yellow-phase cesium lead iodide, (0 1 0) face, 7.1 Å thin film by PBEsol → γ_surf 0.18 J/m²